First-principles data

Within PET-OMAD-S (machine-learned potential), a two-dimensional crystal of Bi5SbSe9 (remark: doubtful: the cell and its end members may not have kept one structure) is found to have an energy of mixing from Sb2Se3 and Bi2Se3 as such sheets of -1.682 meV/atom.